First-principles data

Crystal	Symmetry	System	Functional	Remark	Energy of formation [eV]
Ti2Pt9In	P4/mmm	neutral Ti vacancy, 24-atom cell, from the pure elements	DFT (r2SCAN)	-	4.43
epsilon carbide (Fe$_3$C)	-	V$_\text{C}$ (q = 0) center, 24-atom cell, C-rich	hybrid DFT (HSE06)	doubtful: it includes the strain energy of another functional's geometry	-1.07